Calculated properties

formula	symmetry	method	distance from thallium to the closest atom in its first coordination shell [Å]	maximum first-shell Tl–neighbour separation r<sub>max</sub> [Å]
monoclinic TlInSe	No. 12	r2SCAN meta-GGA	3.048	3.452